First-principles data

Within r2SCAN+rVV10, tetragonal (P42/nmc) HfO2 with S on 6.25% of the anion sites (stress-free, Hf32O60S4 cell) (remark: the tetragonal cell is distorted, and is tetragonal only on average) is found to have an average Born effective charge of Hf of 5.21 e, an average Born effective charge of O of -2.65 e and an average Born effective charge of S of -1.91 e.